With r2SCAN on HSE06 geometries, we obtain for the (Sr_Zr + Ta_Zr) complex in baddeleyite (ZrO₂) (charge -2, spin 1/2, about C1 symmetry, nucleus: Sr with 7 O at 2.29 to 2.48 Å, part of the defect, 3.36 Å from the atom with the most spin) (remark: the isotropic part lacks core polarization) an isotropic ⁸⁷Sr hyperfine coupling a of 0.16 MHz and an axial ⁸⁷Sr hyperfine coupling b (A∥ = a + 2b) of -0.12 MHz.